DFT results

| compound | symmetry | case | functional | ionisation energy [eV] | experiment |
|---|---|---|---|---|---|
| GeSi₅ | Imm2 | (010)-oriented surface, H-passivated thin film, t = 11.7 Å | DFT-LDA | 4.7 | - |
| zinc-blende AlAs | F-43m | (110) surface, 10.0 Å film | DFT (r2SCAN) | 5.6 | AlAs (F-43m): ionisation energy = 6 eV |
| SbBr₃ | C2/m | nanosheet, 2 monolayers | PBE+D3 | 6.6 | - |
| Sr2TiSnO6 | I4/m | (100) surface, 11.2 Å film | HSEsol | 7.4 | - |
| CuTe₂Br | P2₁/c | (010)-oriented surface, film thickness 12.0 Å | DFT (PBE) | 5.5 | - |
| SnGe4SeTe4 | R3m | (11-20) surface, 8.4 Å film | DFT-LDA | 5.0 | - |
| MgHgZn2S4 | P3m1 | (11-20) surface, 5.9 Å film | HSE06@PBE | 6.8 | - |
| orthorhombic ZnGeN₂ | - | (100)-oriented surface, film thickness 13.6 Å | DFT (PBEsol) | 5.5 | - |